DFT results

formula & space group & system & functional & energy relative to the unstrained cell [meV/atom] & mean in-plane stress, positive in tension [GPa] \\
\hline
bismuth selenide & P31c & +2% biaxial strain in (10$\bar{1}$0), no Poisson relaxation & GFN1-xTB (tight binding) & 5.879 & 1.679 \\